When BAl4As4Sb in I-4m2 is calculated with r2SCAN meta-GGA, the reciprocal of the direction-averaged inverse hole effective mass is 0.376 mₑ.